Calculated properties

crystal; symmetry; system; theory; remark; substitution energy [eV]
2H-MoTe2; P63/mmc; Lu(Mo) center, 1-in-8 replacement; vdW-DF-C09; doubtful: it includes the strain energy of another functional's geometry; -0.59
Pd9Hf2Mg; P4/mmm; Li(Pd) center (site 2 of 4), 1-in-18 replacement; MACE-MPA-0 (machine-learned potential); -; 0.91
NiZr2Si2; C2/m; Sb(Si) center (4-fold site), 1-in-12 replacement; LDA; doubtful: it includes the strain energy of another functional's geometry; 1.23
Sc4C2SSe; P-6m2; Si substituting for C, 1 in 8; GGA-PBEsol; -; 1.45
Tl2CaO4; Cmcm; In(Tl) center, 1-in-12 replacement; SevenNet-l3i5 (machine-learned potential); -; -2.28
Zr2TiGa2; C2/m; Sc substituting for Ti, 1 in 7; r²SCAN; -; 0.04
VYO4; I41/amd; W(Y) center, 1-in-6 replacement; r²SCAN; doubtful: it includes the strain energy of another functional's geometry; 8.68
FePd5Au2; I4/mmm; Mn substituting for Fe, 1 in 4; r²SCAN; -; -1.30
Pt3Ag4; R3; Au substituting for Ag (site 1 of 2), 1 in 16; vdW-DF3-opt2; -; -0.06
MnP-type PdSi; Pnma; Ga substituting for Pd, 1 in 16; MACE-MPA-0 (machine-learned potential); -; 1.90
Rh4FeZrMg2; P4/mmm; In(Mg) center (site 2 of 2), 1-in-8 replacement; r²SCAN; -; -0.23
Pt3Si; Pnma; Ga(Si) center, 1-in-8 replacement; r²SCAN; -; 0.36
TiS3; P21/m; La(Ti) center, 1-in-8 replacement; SevenNet-l3i5+D3(BJ) (machine-learned potential); -; -0.61
Ta4SrO11; P6322; Ir(Ta) center (site 2 of 2), 1-in-8 replacement; r2SCAN+rVV10; -; 8.78
IrCa4O6; R-3c; Ga(Ir) center, 1-in-4 replacement; MACE-MPA-0 (machine-learned potential); -; -2.53
AuPd2Sc5; I4/mcm; Hf(Sc) center (12-fold site), 1-in-20 replacement; AM05; doubtful: it includes the strain energy of another functional's geometry; 0.52
Zr2Br5Cl; Amm2; Ti substituting for Zr, 1 in 8; rVV10; doubtful; 0.34
Sn3Ag7Pd5Sb; Pm; Zn(Ag) center (site 6 of 7), 1-in-14 replacement; SOGGA; doubtful: it includes the strain energy of another functional's geometry; -0.25
HfS3; P21/m; Ce(Hf) center, 1-in-12 replacement; HSE06+D3(BJ); doubtful: it includes the strain energy of another functional's geometry; -0.33
D022 Al3V; I4/mmm; Re(Al) center (site 2 of 2), 1-in-27 replacement; r2SCAN-L; -; 1.48
MgSc2SnO6; R3; Cu substituting for Mg, 1 in 4; MS1; doubtful: it includes the strain energy of another functional's geometry; 5.33
AlAg2Ca5; Fmmm; Sn(Al) center, 1-in-4 replacement; r²SCAN; -; -1.45
In5AlN4As2; P3m1; Cd substituting for In (site 1 of 5), 1 in 15; LDA; doubtful: it includes the strain energy of another functional's geometry; -0.06
Sr2Pd3InGe4; C222; Al substituting for Ge (site 2 of 3), 1 in 12; LDA; doubtful: it includes the strain energy of another functional's geometry; -0.32
ZrTiCN; R3m; Se(N) center, 1-in-7 replacement; TPSS; doubtful: it includes the strain energy of another functional's geometry; 3.33
L12 Pd3Cr; -; W(Cr) center, 1-in-8 replacement; GGA-PBEsol; -; -0.27
NiAs-type AlP; -; Sb(P) center, 1-in-18 replacement; mBEEF; doubtful: it includes the strain energy of another functional's geometry; 1.64
TiZnN2; I-42d; C(N) center, 1-in-16 replacement; HSE; -; 4.10
TaSi2; P3112; Sn(Si) center, 1-in-18 replacement; r²SCAN; -; 1.76
KNa2BiBr6; R3; Zn substituting for Na (site 2 of 2), 1 in 6; PBEsol+D3; doubtful: it includes the strain energy of another functional's geometry; 3.49
Na2RuF6; P-31m; Mg substituting for Na, 1 in 6; r²SCAN; doubtful: the reference from which the result counts may be unsound; -2.36
open-framework Si (Si24); -; Cl(Si) center (site 1 of 3), 1-in-60 replacement; GGA-PBEsol; -; 1.71